DFT results

Crystal & Symmetry & Theory & Width of hyperbolic range [eV] & Mean interband ε2 from 800 to 2500 nm \\
\hline
SrPd$_2$In$_3$ & Cmcm, No. 63 & r2SCAN & 0.00 & 31 \\
LaCu$_4$Ga$_6$ & P-6m2, No. 187 & r2SCAN & 0.00 & 61 \\
FeCuZn$_2$ & R-3m, No. 166 & r2SCAN & 0.00 & 55 \\
LaNiRhGa$_2$ & P4/nmm, No. 129 & r2SCAN & 0.00 & 43 \\
CuGe$_3$P$_4$ & Pmn2$_1$, No. 31 & r2SCAN & 1.12 & 5.2 \\
YRh$_2$Pt$_3$ & Cmmm, No. 65 & r2SCAN & 0.00 & 60 \\
IrCuAg & P4/nmm, No. 129 & r2SCAN & 0.00 & 57 \\
FeCo$_7$ & Fmmm, No. 69 & r2SCAN & 0.00 & 30 \\